Computed values

CdAlGaS4 (I-4), (110) in-plane biaxial strain of -3% by mBJ => calculated band gap 3.54 eV
TiNiCu (I4mm), +2% [110] uniaxial strain by r2SCAN => calculated band gap 0.00 eV